Calculations on the rutile polymorph of TiO2 ((100) film coherently strained to WO2, space group C2) with DFT-LDA (remark: not checked against measurements; one mode may be slightly unstable) yield a theoretical E_gap of 2.11 eV.